First-principles data

r²SCAN+rVV10 gives tricarbonyl(trimethylenemethane)ruthenium adsorbed on a full inhibitor layer of aniline (bound by aniline → C6H6N* + H*; 1.4 per nm²) on dried amorphous SiO2 with 1.4 × 10¹⁴ free OH/cm² and strained, exposed surface Si (1.45 nm² of surface per supercell) (remark: not checked against measurements; one patch of a glass that a learned potential made; the slab has a lower form) a molecular adsorption energy (negative if bound) of -0.67 eV.